Simulation summary

With DFT-LDA, we obtain for orthorhombic PdPtNi6 (Pmm2, orthorhombic) a magnetic moment per atom of 0.56 μB/atom.
Calculations on tetragonal MnFePt6 (P4/mmm, tetragonal) (+1% uniaxial strain along [110]) with DFT (r2SCAN) yield a magnetic moment per atom of 1.18 μB/atom.